Calculated properties

r2SCAN predicts that Mn2Pd (space group I4/mmm, no. 139) has an average volume per atom of 15 Å^3/atom.
r2SCAN predicts that the point defect V_Ge^0 in Ti2Ge2N (space group P63/mmc, no. 194) has a change in net spin moment caused by a single vacancy of 0.00 μ_B.
band alignment in G0W0 (on r²SCAN's bands) gives the (110) facet of Cs6Tl2YTe4F23 (space group P2/m, no. 10) (remark: from the mean of two faces 0.3 eV apart; a learned potential puts a cut that couldn't be used 0.14 J/m² lower; the crystal distorts in a learned potential) an ionisation potential of the most stable crystal face from one-shot GW of 6.40 eV and an EA (G0W0) of 1.20 eV.
r2SCAN predicts that ordered ScTa0.5Nb0.5Si2O8 (space group P-4m2, no. 115) has a crystallographic density D_x of 4.89 g cm⁻³ and a crystal binding energy relative to isolated atoms of 6.79 eV per atom.
PBEsol gives CaLaGe3 (space group Cmcm, no. 63) a calculated bandgap energy of 0.0 eV.
HSE06 gives Sc3InO6 (space group Ia-3, no. 206) a calculated bandgap energy of 4.7 eV.
the study of a defect (r²SCAN, against HSE06's band edges) predicts that the point defect H_i in BeTe (space group F-43m, no. 216) has a defect formation energy E_f (E_F at midgap, most favorable chemical potentials) of 1.95 eV.
PBEsol predicts that LiCuAl2 (space group F-43m, no. 216) has an average volume per atom of 14 Å^3/atom.
HSE06 predicts that ordered W0.5Mo0.5Te0.5Se1.5 (space group Pmn21, no. 31) has a magnetic moment of 0.0 Bohr magnetons per atom.
r2SCAN predicts that CsSc4Fe2Te2 (space group P4/mmm, no. 123) has a surface energy γ of the lowest-energy face in its most stable termination of 0.24 J/m².
r2SCAN gives K2Hf4Zr2C3O6 (space group C2/m, no. 12) a ΔH_f of -2.3 eV per atom.
the study of doping limits (r²SCAN, against HSE06's band edges) gives TeO3 (space group Fd-3m, no. 227) an E_pin(p-type) − E_VBM of 0.82 eV and an upper limit of the Fermi level under n-type doping, measured down from the CBM of -2.99 eV.
r2SCAN predicts that Ti2Al4C5 (space group R-3m, no. 166) has a calculated bandgap energy of 0.0 eV.
r2SCAN predicts that α-PbBiVO5 has a ΔH_f of -1.9 eV per atom.
r²SCAN+rVV10 predicts that Tl2CuVSe4 (space group Fddd, no. 70) has a crystallographic density D_x of 6.59 g cm⁻³, an energy relative to competing phases of 29 meV atom⁻¹ and a crystal binding energy relative to isolated atoms of 3.65 eV per atom.
r2SCAN predicts that the (105) facet of FeCo5Al4 (space group P4/mmm, no. 123) has a surface energy γ of 2.4 J/m².